Calculated properties

## HoSI (Pmmn)
AMSET in r²SCAN with spin-orbit coupling results
Seebeck coefficient calculated with AMSET at 300 K and a hole concentration of 10¹⁹ cm⁻³: 280 μV K⁻¹